Simulation summary

When TiGeNbTe₄ (space group Cm) is calculated with r²SCAN+rVV10, the cell volume per atom is 25.7 Å³ per atom.

When BiGaMg (space group P3m1) is calculated with r²SCAN+rVV10, the cell volume per atom is 25.1 Å³ per atom.

When WTaC₂ (space group P6₃/mmc) is calculated with DFT-r2SCAN, the cell volume per atom is 10.7 Å³ per atom.

When NbLaSrO₅ (space group Pna2₁) (spin polarization neglected) is calculated with DFT-r2SCAN, the cell volume per atom is 14.3 Å³ per atom.

We ran DFT-r2SCAN on LaV₃SiBi (space group Amm2) and found that its cell volume per atom is 20.9 Å³ per atom.

We ran r²SCAN+rVV10 on V3NiSb5 (space group Fmmm) and found that its cell volume per atom is 19.7 Å³ per atom.

We ran DFT-r2SCAN on Zn₄CoLa₂ (space group P4/nmm) and found that its cell volume per atom is 19.5 Å³ per atom.

When Hf₂CoO₅ (space group P6₃/mmc) is calculated with r²SCAN+U, the cell volume per atom is 11.3 Å³ per atom.